Simulation summary

Crystal  Space group  Functional  min. plasma freq. over all directions [eV]  Largest principal value of the plasma frequency tensor [eV]  Root-mean-square band velocity at E_F [10⁵ m/s]  ρλ product [10⁻¹⁶ Ω m²]  Resistivity–mean free path product along the most favorable axis [10⁻¹⁶ Ω m²]  Product of bulk resistivity and mean free path along the least favourable axis [10⁻¹⁶ Ω m²]
ordered Mg0.75Zn0.25  P6_3/mmc  DFT (r2SCAN)  5.99  6.42  9.94  13.0  12.7  13.8